First-principles data

Q: What does r²SCAN+rVV10 give for Sb<sub>4</sub>As<sub>2</sub>Te<sub>3</sub> (P-1, triclinic)?
A: The volume is 30 Å³/atom.